Simulation summary

Compound  Symmetry  Case  Functional  Hole mass (harmonic mean over directions) [m_e]
Ge3As2P  C2/m  two-dimensional crystal, 2-layer-thick film  r2SCAN+D3(BJ)  0.832